| crystal | space group | functional | remark | highest phonon wavenumber at q = 0 (without LO–TO splitting) [cm-1] |
|---|---|---|---|---|
| C12H12CrO6 | R3 | HSE06+D3(BJ) | without LO-TO splitting | 3402 |